Relaxed structures from a DFT study of these cases:
- an O vacancy with added N near the interface of amorphous Al2O3 on monolayer MoS2
- an O vacancy near the interface of amorphous Al2O3 on monolayer MoS2

They can include metastable forms and reference structures, such as a clean host or a free molecule. Learned potentials proposed many of the starting structures, and made any amorphous part.

A periodic cell (Al60H8Mo16NO93S32, charge +3), relaxed in r2SCAN+rVV10:
210
Lattice="12.6898 0 0 0 10.9897 0 0 0 19.6064" pbc="T T T"
S 4.535 1.181 1.522
S 7.718 1.19 1.537
S 2.955 3.946 1.531
S 6.132 3.94 1.515
S 4.54 6.687 1.525
S 7.73 6.682 1.549
S 6.129 9.425 1.533
S 1.37 1.17 1.593
S 10.891 1.195 1.563
S 9.314 3.953 1.556
S 12.468 3.957 1.57
S 1.359 6.7 1.563
S 10.891 6.696 1.578
S 2.948 9.427 1.552
S 9.313 9.429 1.561
S 12.461 9.415 1.601
Mo 2.969 0.268 3.108
Mo 6.121 0.271 3.083
Mo 9.294 0.277 3.105
Mo 12.466 0.272 3.124
Mo 1.38 3.03 3.103
Mo 4.546 3.021 3.075
Mo 7.713 3.032 3.087
Mo 10.889 3.027 3.123
Mo 2.965 5.778 3.091
Mo 6.119 5.763 3.082
Mo 9.307 5.77 3.133
Mo 12.48 5.787 3.141
Mo 1.373 8.517 3.131
Mo 4.547 8.51 3.095
Mo 7.709 8.527 3.096
Mo 10.882 8.514 3.151
S 1.372 1.201 4.644
S 4.551 1.195 4.644
S 7.695 1.199 4.638
S 2.979 3.947 4.633
S 6.119 3.935 4.639
S 4.549 6.682 4.648
S 7.686 6.691 4.633
S 10.872 1.195 4.67
S 9.288 3.927 4.663
S 12.494 3.932 4.659
S 1.397 6.688 4.678
S 10.904 6.699 4.688
S 2.978 9.427 4.669
S 6.122 9.439 4.652
S 9.265 9.448 4.675
S 12.48 9.441 4.687
H 2.042 10.959 6.552
H 8.031 6.918 6.725
H 8.533 1.516 6.882
H 3.042 2.485 7.323
O 2.05 2.833 7.332
O 11.123 3.58 7.256
N 11.451 7.413 7.381
O 2.137 0.154 7.495
O 10.86 8.751 7.533
O 9.072 1.519 7.682
O 8.205 7.011 7.69
O 12.101 0.777 7.759
O 4.461 2.217 7.754
Al 10.78 2.039 7.932
O 0.737 9.097 7.85
O 6.489 4.683 8.016
O 3.755 5.011 7.994
O 0.803 5.485 7.989
Al 1.098 1.53 8.18
Al 0.721 7.324 8.249
Al 12.04 10.042 8.235
Al 2.154 4.325 8.311
Al 9.808 7.456 8.262
O 2.577 7.703 8.324
Al 5.092 3.744 8.395
Al 12.09 4.425 8.386
O 4.34 10.03 8.415
Al 2.434 9.57 8.476
O 5.45 7.313 8.591
Al 4.935 0.777 8.657
Al 6.871 6.189 8.681
Al 3.834 6.587 8.774
O 6.594 1.224 9.076
O 0.23 2.986 9.132
Al 8.33 1.541 9.384
Al 5.329 8.895 9.396
O 1.958 1.309 9.696
O 10.384 2.07 9.689
O 11.306 4.852 9.883
O 9.867 7.319 9.927
O 12.646 7.43 9.877
O 2.448 4.031 10.02
O 11.774 10.058 9.965
O 9.059 0.082 10.127
O 5.039 3.568 10.187
O 1.913 9.846 10.215
O 6.676 9.464 10.283
O 4.557 0.77 10.431
O 7.368 6.329 10.362
O 3.555 6.315 10.508
Al 1.449 2.738 10.598
O 7.752 2.664 10.654
Al 10.779 0.352 10.77
Al 11.447 3.139 10.755
Al 11.313 6.437 10.761
Al 2.856 0.363 10.94
Al 5.938 2.058 10.871
O 4.393 8.74 10.882
Al 0.352 8.945 10.882
Al 3.796 4.618 11.117
Al 7.976 10.208 11.186
O 12.143 1.372 11.332
Al 8.689 7.262 11.409
Al 3.215 7.678 11.64
O 0.28 3.466 11.764
Al 6.587 5.751 11.835
Al 5.357 10.068 11.808
O 8.957 8.938 11.894
O 6.757 0.304 12.014
O 1.525 8.023 12.041
O 2.288 1.856 12.07
Al 8.528 3.234 12.1
O 10.266 3.573 12.066
O 9.992 6.284 12.076
O 12.345 5.865 12.207
O 5.06 5.123 12.328
O 11.831 8.576 12.271
O 3.653 10.563 12.4
O 10.288 10.952 12.49
O 5.568 2.419 12.632
O 2.627 4.516 12.592
O 7.421 4.438 12.71
Al 0.413 1.755 12.828
O 7.497 6.923 12.797
Al 0.746 4.607 13.073
Al 10.644 5.021 13.108
Al 0.23 7.311 13.111
Al 10.365 9.264 13.136
O 8.496 1.917 13.232
O 5.925 9.131 13.22
O 3.748 7.268 13.324
O 1.086 0.192 13.638
Al 2.913 2.85 13.607
Al 10.015 1.192 13.704
Al 6.768 1.378 13.658
Al 5.793 3.953 13.72
Al 2.831 10.955 13.851
Al 3.133 5.727 14.027
O 11.702 1.704 14.052
O 1.178 3.014 14.087
O 1.317 6.029 14.112
Al 7.818 5.855 14.173
Al 4.631 8.516 14.216
O 11.91 4.508 14.278
O 9.344 4.923 14.33
O 4.032 4.024 14.497
O 9.176 8.764 14.526
O 11.862 7.307 14.616
O 3.405 1.428 14.652
O 6.655 0.036 14.83
O 6.562 2.75 14.848
O 6.255 5.387 14.844
Al 7.205 9.266 14.81
O 11.427 9.88 14.772
O 3.344 9.624 14.908
Al 12.647 0.125 15.001
O 9.509 0.572 15.227
Al 12.302 2.986 15.366
O 5.739 8.374 15.548
Al 12.456 5.81 15.653
O 3.363 6.011 15.834
O 8.157 6.702 15.78
Al 9.795 7.311 15.819
Al 12.27 8.527 15.928
Al 9.621 4.506 16.066
O 0.843 9.806 16.129
Al 9.724 9.963 16.069
O 0.225 1.434 16.195
O 10.523 2.978 16.227
Al 4.13 4.469 16.274
Al 3.778 1.577 16.407
O 0.386 4.278 16.448
O 10.72 5.855 16.382
Al 2.573 9.67 16.497
O 7.956 9.764 16.477
Al 6.728 2.896 16.616
O 0.687 7.168 16.602
Al 6.768 0.164 16.676
Al 9.562 1.561 16.686
Al 6.791 5.65 16.652
O 3.05 3.15 16.834
O 8.048 4.273 16.813
O 10.655 8.538 16.754
O 5.431 1.457 16.896
O 5.612 4.23 17.09
Al 2.346 6.762 17.123
O 2.705 0.34 17.203
O 7.87 1.582 17.152
Al 5.272 8.228 17.24
O 3.337 8.297 17.332
O 10.283 0.163 17.498
Al 1.045 0.929 17.646
Al 1.66 3.975 17.604
O 6.029 6.802 17.74
O 5.645 9.947 17.724
H 11.068 0.049 18.066
O 2.298 5.437 18.228
H 5.048 10.438 18.3
O 1.141 2.519 18.535
O 0.06 10.961 18.689
H 0.152 10.013 18.793
H 0.513 2.62 19.262

A periodic cell (Al60H8Mo16NO93S32, charge +2, net moment 1 μB), relaxed in r2SCAN+rVV10:
210
Lattice="12.6898 0 0 0 10.9897 0 0 0 19.6064" pbc="T T T"
S 4.521 1.038 1.498
S 7.698 1.044 1.5
S 10.871 1.054 1.52
S 2.946 3.81 1.493
S 6.112 3.8 1.481
S 9.289 3.798 1.496
S 12.45 3.813 1.519
S 7.698 6.544 1.497
S 1.351 6.567 1.518
S 4.522 6.551 1.491
S 10.87 6.554 1.512
S 2.935 9.29 1.524
S 6.107 9.286 1.504
S 9.287 9.295 1.507
S 1.362 1.032 1.555
S 12.454 9.279 1.556
Mo 4.532 2.881 3.045
Mo 7.695 2.888 3.047
Mo 6.102 5.624 3.049
Mo 2.952 0.129 3.083
Mo 6.109 0.131 3.06
Mo 9.281 0.136 3.068
Mo 12.446 0.136 3.088
Mo 1.367 2.898 3.061
Mo 10.867 2.889 3.073
Mo 2.944 5.64 3.056
Mo 9.287 5.624 3.059
Mo 12.461 5.644 3.074
Mo 1.357 8.377 3.096
Mo 4.53 8.37 3.07
Mo 7.696 8.382 3.055
Mo 10.857 8.375 3.083
S 1.349 1.071 4.612
S 4.536 1.058 4.62
S 7.689 1.062 4.611
S 10.855 1.064 4.634
S 2.96 3.811 4.599
S 6.107 3.795 4.606
S 9.272 3.798 4.617
S 12.474 3.806 4.612
S 1.361 6.542 4.64
S 4.53 6.538 4.621
S 7.69 6.542 4.597
S 10.862 6.538 4.629
S 2.953 9.287 4.646
S 6.114 9.291 4.622
S 9.265 9.295 4.628
S 12.446 9.294 4.642
H 2.057 0.04 6.56
H 8.05 6.904 6.711
H 8.547 1.534 6.878
H 3.022 2.532 7.319
O 2.038 2.878 7.349
O 11.12 3.63 7.278
O 2.145 0.204 7.509
N 11.48 7.457 7.498
O 10.868 8.795 7.572
O 9.074 1.559 7.687
O 8.205 7.04 7.676
O 12.1 0.822 7.785
O 4.462 2.26 7.765
Al 10.78 2.087 7.938
O 0.744 9.151 7.884
O 6.491 4.721 8.028
O 3.756 5.055 8.008
O 0.808 5.535 8.021
Al 1.094 1.571 8.194
Al 2.155 4.372 8.323
Al 0.726 7.377 8.289
Al 9.79 7.513 8.273
O 2.582 7.752 8.348
Al 12.038 10.085 8.261
Al 5.091 3.786 8.398
Al 12.09 4.476 8.4
O 4.346 10.074 8.427
Al 2.438 9.62 8.487
O 5.453 7.355 8.601
Al 4.939 0.822 8.66
Al 6.873 6.23 8.681
Al 3.836 6.631 8.784
O 6.599 1.265 9.09
O 0.226 3.035 9.156
Al 8.337 1.586 9.388
Al 5.333 8.937 9.402
O 1.951 1.352 9.713
O 10.382 2.118 9.699
O 11.312 4.905 9.901
O 9.859 7.365 9.937
O 12.664 7.479 9.922
O 2.453 4.074 10.031
O 11.786 10.108 9.995
O 9.065 0.125 10.134
O 5.043 3.613 10.194
O 1.928 9.889 10.236
O 6.686 9.505 10.283
O 4.56 0.817 10.436
O 7.369 6.372 10.365
O 3.557 6.361 10.521
Al 1.451 2.785 10.61
O 7.758 2.711 10.658
Al 10.784 0.4 10.782
Al 11.455 3.188 10.759
Al 11.322 6.491 10.776
Al 2.861 0.411 10.949
Al 5.944 2.103 10.873
O 4.404 8.782 10.893
Al 0.362 8.992 10.909
Al 3.8 4.661 11.126
Al 7.982 10.251 11.19
O 12.141 1.427 11.345
Al 8.692 7.307 11.417
Al 3.218 7.727 11.651
O 0.287 3.515 11.78
Al 6.592 5.79 11.838
Al 5.363 10.112 11.816
O 8.959 8.984 11.904
O 6.763 0.346 12.017
O 2.297 1.905 12.08
Al 8.538 3.279 12.102
O 10.274 3.624 12.072
O 9.997 6.336 12.09
O 1.536 8.081 12.078
O 12.344 5.91 12.234
O 5.066 5.162 12.335
O 11.837 8.623 12.3
O 3.663 10.611 12.407
O 10.293 0.006 12.501
O 5.577 2.461 12.636
O 2.634 4.561 12.603
O 7.429 4.48 12.713
Al 0.414 1.805 12.839
O 7.5 6.963 12.801
Al 0.752 4.652 13.093
Al 10.658 5.069 13.117
Al 0.237 7.357 13.137
O 8.504 1.96 13.23
O 5.936 9.172 13.222
Al 10.366 9.31 13.151
O 3.763 7.31 13.329
O 1.088 0.237 13.63
Al 2.918 2.892 13.618
Al 10.021 1.235 13.715
Al 6.777 1.419 13.662
Al 5.799 3.993 13.729
Al 2.834 0.003 13.856
Al 3.145 5.769 14.031
O 11.705 1.75 14.061
O 1.184 3.056 14.101
O 1.328 6.072 14.126
Al 7.828 5.894 14.176
Al 4.645 8.558 14.221
O 11.917 4.547 14.296
O 9.352 4.962 14.336
O 4.038 4.063 14.507
O 9.175 8.8 14.529
O 11.866 7.344 14.642
O 3.407 1.465 14.656
O 6.659 0.077 14.832
O 6.264 5.426 14.844
Al 7.217 9.307 14.816
O 11.409 9.93 14.793
O 6.572 2.789 14.852
O 3.373 9.673 14.913
Al 12.663 0.145 15.005
O 9.496 0.617 15.23
Al 12.304 3.015 15.382
O 5.753 8.414 15.552
Al 12.455 5.842 15.678
O 3.377 6.059 15.83
O 8.164 6.736 15.784
Al 9.801 7.345 15.828
Al 12.276 8.558 15.962
O 0.876 9.808 16.046
Al 9.622 4.539 16.074
Al 9.732 10.004 16.073
O 0.231 1.456 16.203
O 10.524 3.01 16.238
Al 4.119 4.511 16.294
Al 3.778 1.606 16.413
O 10.72 5.886 16.397
O 0.386 4.306 16.467
Al 2.582 9.705 16.496
O 7.96 9.803 16.477
Al 6.728 2.931 16.621
O 0.687 7.19 16.63
Al 6.771 0.201 16.681
Al 9.562 1.591 16.7
Al 6.792 5.685 16.653
O 3.049 3.177 16.83
O 8.048 4.308 16.814
O 10.652 8.571 16.763
O 5.433 1.494 16.894
O 5.612 4.265 17.087
Al 2.358 6.8 17.126
O 2.699 0.373 17.206
O 7.869 1.619 17.16
Al 5.28 8.263 17.244
O 3.345 8.333 17.328
O 10.274 0.187 17.498
Al 1.669 4.001 17.615
Al 1.046 0.97 17.669
O 6.027 6.833 17.736
O 5.647 9.983 17.722
H 11.083 0.034 18.034
O 2.349 5.455 18.205
H 5.09 10.456 18.351
O 1.159 2.552 18.549
O 0.003 10.913 18.532
H 0.178 10.287 19.239
H 0.561 2.666 19.304

A periodic cell (Al60H8Mo16NO93S32, charge +1, net moment 2 μB), relaxed in r2SCAN+rVV10:
210
Lattice="12.6898 0 0 0 10.9897 0 0 0 19.6064" pbc="T T T"
S 3.652 1.581 1.538
S 6.822 1.581 1.541
S 9.992 1.576 1.548
S 5.234 4.323 1.54
S 8.405 4.325 1.54
S 11.587 4.322 1.534
S 0.482 7.07 1.519
S 3.661 7.064 1.53
S 6.822 7.071 1.542
S 9.984 7.081 1.534
S 2.078 9.814 1.542
S 5.241 9.819 1.539
S 8.406 9.822 1.54
S 11.554 9.821 1.55
S 0.454 1.588 1.613
S 2.06 4.323 1.565
Mo 2.071 0.662 3.097
Mo 5.235 0.664 3.096
Mo 8.402 0.661 3.099
Mo 11.569 0.652 3.116
Mo 0.473 3.428 3.132
Mo 3.652 3.409 3.105
Mo 6.82 3.411 3.1
Mo 9.996 3.418 3.096
Mo 2.069 6.161 3.088
Mo 5.236 6.15 3.097
Mo 8.408 6.155 3.095
Mo 11.58 6.164 3.075
Mo 0.465 8.899 3.077
Mo 3.663 8.89 3.09
Mo 6.825 8.906 3.096
Mo 9.987 8.907 3.105
S 3.654 1.571 4.648
S 9.988 1.585 4.649
S 11.57 4.358 4.633
S 0.476 7.074 4.636
S 9.999 7.072 4.644
S 2.059 9.792 4.606
S 0.479 1.576 4.666
S 6.817 1.58 4.657
S 2.074 4.347 4.662
S 5.238 4.322 4.66
S 8.408 4.326 4.656
S 3.655 7.067 4.653
S 6.822 7.073 4.651
S 5.237 9.82 4.651
S 8.404 9.822 4.662
S 11.582 9.805 4.657
H 1.91 10.651 6.588
H 8.162 7.224 6.799
H 9.019 2.138 7.11
H 3.229 2.35 7.306
O 2.253 2.662 7.334
O 11.409 3.495 7.273
O 2.285 10.947 7.429
N 11.611 6.652 7.672
O 8.411 7.058 7.72
O 10.495 9.277 7.652
O 12.349 0.671 7.806
O 4.716 2.078 7.758
O 0.763 8.956 7.836
O 9.429 1.7 7.862
O 6.652 4.603 7.99
O 1.096 5.361 8.03
O 3.867 4.824 8.087
Al 12.03 4.876 8.077
Al 1.337 1.35 8.209
Al 11.238 2.039 8.159
Al 10.13 7.673 8.173
Al 12.004 9.914 8.203
Al 0.79 7.187 8.263
O 2.721 7.612 8.293
Al 5.261 3.643 8.393
O 4.53 9.926 8.433
Al 2.222 4.085 8.45
Al 2.529 9.423 8.46
Al 7.094 6.126 8.612
O 5.591 7.177 8.581
Al 5.142 0.649 8.69
Al 3.943 6.45 8.76
O 6.812 1.106 9.112
O 0.489 2.795 9.187
Al 8.523 1.434 9.394
Al 5.516 8.765 9.379
O 2.351 1.134 9.65
O 11.561 4.868 9.81
O 10.871 1.956 9.922
O 10.083 7.29 9.873
O 0.227 7.343 9.969
O 12.008 9.937 9.99
O 2.629 3.79 10.141
O 9.348 0.07 10.156
O 5.257 3.429 10.186
O 6.884 9.378 10.248
O 2.153 9.686 10.228
O 7.586 6.229 10.31
O 4.845 0.587 10.499
O 3.69 6.192 10.515
Al 1.612 2.422 10.632
O 8.006 2.6 10.638
Al 11.761 3.322 10.657
Al 11.512 6.442 10.718
Al 11.188 0.314 10.804
Al 6.188 1.957 10.864
O 4.643 8.598 10.899
Al 0.574 8.876 10.893
Al 3.118 0.178 10.951
Al 3.989 4.484 11.107
Al 8.225 10.137 11.098
Al 8.919 7.19 11.313
O 0.14 0.932 11.381
Al 3.418 7.578 11.64
O 0.476 3.261 11.816
Al 6.828 5.646 11.785
Al 5.623 9.976 11.763
O 9.165 8.872 11.853
O 7.045 0.211 12.002
O 10.544 3.573 12.01
O 2.594 1.698 12.129
Al 8.827 3.162 12.063
O 10.228 6.258 12.063
O 1.752 7.954 12.118
O 12.559 5.73 12.225
O 5.307 5.003 12.287
O 12.046 8.454 12.297
O 3.904 10.385 12.426
O 10.622 10.872 12.494
O 5.852 2.317 12.628
O 2.861 4.411 12.63
O 7.694 4.352 12.685
O 7.732 6.835 12.739
Al 0.751 1.563 12.906
Al 10.557 9.156 13.037
Al 0.99 4.459 13.079
Al 10.935 4.983 13.076
Al 0.45 7.198 13.114
O 8.811 1.847 13.209
O 6.198 9.051 13.201
O 3.998 7.157 13.325
Al 7.071 1.284 13.626
Al 3.201 2.737 13.609
Al 10.308 1.091 13.708
Al 6.076 3.856 13.69
O 1.408 0.06 13.794
Al 3.146 10.85 13.883
Al 3.368 5.623 14.022
O 11.997 1.578 14.077
O 1.467 2.886 14.123
Al 8.095 5.774 14.11
O 1.541 5.908 14.135
Al 4.904 8.415 14.18
O 12.17 4.38 14.29
O 9.634 4.86 14.303
O 4.324 3.921 14.482
O 9.46 8.684 14.475
O 12.084 7.186 14.649
O 3.735 1.327 14.661
O 6.863 2.655 14.827
O 6.542 5.293 14.813
Al 7.482 9.173 14.765
O 6.945 10.939 14.81
O 3.642 9.513 14.941
O 11.711 9.78 14.885
Al 0.241 0.006 15.095
O 9.778 0.465 15.218
Al 12.586 2.871 15.376
O 6.022 8.269 15.514
Al 0.055 5.681 15.648
O 8.454 6.614 15.726
O 3.627 5.895 15.828
Al 10.122 7.168 15.759
Al 9.91 4.39 16.026
Al 12.535 8.413 15.971
Al 10.025 9.833 16.026
O 10.8 2.86 16.215
Al 4.43 4.367 16.245
O 1.123 9.686 16.247
O 0.496 1.334 16.258
Al 4.083 1.475 16.412
O 11.01 5.714 16.395
O 8.245 9.659 16.441
O 0.676 4.155 16.465
Al 2.87 9.558 16.521
Al 7.026 2.795 16.592
Al 7.096 5.554 16.602
O 0.966 7.048 16.603
Al 7.069 0.059 16.652
Al 9.851 1.441 16.678
O 3.358 3.054 16.825
O 8.341 4.173 16.78
O 10.901 8.391 16.767
O 5.737 1.355 16.894
O 8.164 1.48 17.149
O 5.911 4.13 17.062
Al 2.628 6.65 17.125
O 3.016 0.234 17.207
Al 5.57 8.116 17.206
O 3.632 8.176 17.342
O 10.584 0.045 17.481
Al 1.962 3.857 17.612
Al 1.356 0.804 17.675
O 6.328 6.692 17.701
O 5.948 9.83 17.703
H 11.331 10.921 18.09
O 2.582 5.33 18.234
H 5.381 10.299 18.324
O 1.515 2.388 18.554
H 0.468 9.9 18.794
O 0.405 10.856 18.776
H 1 2.401 19.378

A periodic cell (Al60H8Mo16NO93S32, charge -1), relaxed in r2SCAN+rVV10:
210
Lattice="12.6898 0 0 0 10.9897 0 0 0 19.6064" pbc="T T T"
S 3.604 1.659 1.539
S 6.774 1.658 1.54
S 9.944 1.658 1.548
S 5.184 4.399 1.54
S 8.358 4.404 1.54
S 11.538 4.405 1.539
S 0.428 7.147 1.515
S 3.608 7.139 1.53
S 6.773 7.148 1.544
S 9.937 7.159 1.535
S 2.03 9.889 1.546
S 5.194 9.896 1.537
S 8.358 9.898 1.542
S 0.402 1.675 1.611
S 2.003 4.399 1.567
S 11.5 9.897 1.554
Mo 2.02 0.744 3.097
Mo 5.188 0.74 3.096
Mo 8.354 0.738 3.1
Mo 11.519 0.732 3.117
Mo 0.419 3.509 3.137
Mo 3.601 3.485 3.106
Mo 6.772 3.487 3.101
Mo 9.948 3.5 3.099
Mo 2.012 6.242 3.089
Mo 5.186 6.226 3.099
Mo 8.363 6.234 3.095
Mo 11.534 6.246 3.084
Mo 0.413 8.97 3.079
Mo 3.616 8.966 3.091
Mo 6.777 8.984 3.1
Mo 9.937 8.981 3.11
S 2.005 9.871 4.606
S 3.604 1.647 4.651
S 0.426 1.655 4.674
S 6.77 1.656 4.661
S 9.939 1.666 4.654
S 2.021 4.425 4.673
S 5.186 4.397 4.664
S 8.36 4.404 4.663
S 11.519 4.448 4.655
S 3.6 7.144 4.657
S 6.773 7.149 4.655
S 9.957 7.148 4.661
S 0.419 7.151 4.657
S 5.187 9.897 4.656
S 8.355 9.899 4.67
S 11.533 9.884 4.667
H 1.959 10.624 6.591
H 8.213 7.092 6.752
H 9.048 2.058 7.083
H 3.217 2.304 7.317
O 11.453 3.435 7.277
O 2.248 2.608 7.363
N 11.637 6.608 7.499
O 2.305 10.894 7.455
O 8.432 6.967 7.686
O 10.466 9.235 7.677
O 12.361 0.619 7.827
O 4.733 2.024 7.775
O 9.448 1.66 7.861
O 0.746 8.922 7.86
O 6.648 4.544 7.979
Al 11.974 4.911 7.997
O 3.856 4.765 8.106
O 1.088 5.308 8.072
Al 10.221 7.566 8.088
Al 1.348 1.287 8.237
Al 11.257 1.994 8.155
Al 0.648 7.125 8.198
Al 11.968 9.859 8.213
O 2.742 7.577 8.256
Al 5.254 3.598 8.392
O 4.584 9.889 8.419
Al 2.188 4.033 8.482
Al 2.485 9.344 8.45
Al 7.109 6.073 8.574
O 5.596 7.115 8.574
Al 5.171 0.595 8.69
Al 3.927 6.405 8.74
O 6.838 1.072 9.131
O 0.525 2.722 9.236
Al 8.555 1.404 9.393
Al 5.528 8.709 9.355
O 2.385 1.075 9.67
O 11.568 4.798 9.783
O 10.078 7.226 9.826
O 10.896 1.91 9.922
O 0.238 7.304 9.978
O 12.017 9.891 10.003
O 9.372 0.045 10.16
O 5.279 3.39 10.191
O 2.654 3.73 10.165
O 6.892 9.337 10.234
O 2.178 9.62 10.233
O 7.593 6.172 10.28
O 4.877 0.526 10.511
O 3.697 6.156 10.511
O 8.037 2.575 10.631
Al 11.822 3.272 10.626
Al 11.509 6.381 10.632
Al 1.645 2.356 10.659
Al 11.236 0.281 10.807
Al 3.145 0.103 10.944
Al 6.219 1.921 10.851
O 4.665 8.557 10.889
Al 0.576 8.829 10.88
Al 4.008 4.451 11.099
Al 8.24 10.097 11.059
Al 8.942 7.136 11.249
O 0.178 0.883 11.404
Al 3.421 7.554 11.62
Al 5.651 9.941 11.732
O 0.512 3.223 11.835
Al 6.851 5.6 11.759
O 9.169 8.822 11.806
O 7.081 0.173 11.99
Al 8.872 3.127 12.048
O 10.589 3.526 12
O 10.253 6.221 12.031
O 1.764 7.918 12.131
O 2.635 1.652 12.157
O 12.579 5.692 12.23
O 5.332 4.966 12.283
O 12.065 8.442 12.324
O 3.926 10.324 12.43
O 10.641 10.83 12.496
O 5.889 2.28 12.619
O 2.885 4.388 12.64
O 7.728 4.314 12.669
O 7.758 6.795 12.703
Al 0.77 1.531 12.916
Al 10.976 4.947 13.043
Al 10.535 9.105 12.969
Al 1.013 4.431 13.078
Al 0.45 7.17 13.108
O 8.847 1.816 13.2
O 6.235 9.023 13.18
O 4.019 7.137 13.313
Al 7.108 1.25 13.607
Al 3.225 2.71 13.615
Al 10.341 1.051 13.708
Al 6.107 3.821 13.677
O 1.438 0.034 13.815
Al 3.174 10.832 13.876
Al 3.39 5.604 14.011
O 12.024 1.545 14.093
O 1.497 2.858 14.139
Al 8.136 5.741 14.072
O 1.558 5.88 14.146
Al 4.931 8.402 14.154
O 12.197 4.346 14.295
O 9.674 4.826 14.279
O 9.492 8.67 14.441
O 4.359 3.89 14.48
O 3.769 1.301 14.666
O 12.093 7.16 14.664
Al 7.515 9.146 14.743
O 6.899 2.622 14.814
O 6.586 5.262 14.789
O 6.971 10.911 14.796
O 3.691 9.505 14.943
O 11.743 9.774 14.971
Al 0.291 10.963 15.127
O 9.794 0.44 15.216
Al 12.621 2.841 15.379
O 6.051 8.245 15.49
Al 0.088 5.649 15.643
O 8.501 6.587 15.686
Al 10.179 7.124 15.726
O 3.662 5.875 15.811
Al 9.947 4.351 16.003
Al 12.562 8.391 16.001
Al 10.066 9.801 16.017
O 10.832 2.823 16.22
Al 4.455 4.343 16.241
O 1.184 9.638 16.237
O 0.54 1.313 16.274
Al 4.116 1.448 16.414
O 11.043 5.668 16.391
O 8.275 9.626 16.418
O 0.709 4.126 16.472
Al 2.919 9.538 16.523
Al 7.102 0.027 16.636
Al 7.058 2.764 16.577
Al 7.138 5.525 16.568
O 0.992 7.013 16.609
Al 9.883 1.402 16.681
O 3.39 3.026 16.823
O 8.375 4.142 16.753
O 10.91 8.339 16.772
O 5.771 1.326 16.883
O 5.946 4.103 17.038
O 8.192 1.45 17.141
Al 2.663 6.628 17.111
O 3.05 0.213 17.22
Al 5.609 8.083 17.183
O 3.675 8.146 17.329
O 10.596 0.005 17.488
Al 1.999 3.833 17.618
Al 1.396 0.794 17.697
O 6.371 6.658 17.664
O 5.981 9.794 17.685
H 11.369 10.867 18.069
O 2.647 5.303 18.209
H 5.475 10.23 18.381
O 1.561 2.374 18.569
O 0.37 10.849 18.715
H 0.584 9.984 19.068
H 1.056 2.378 19.404
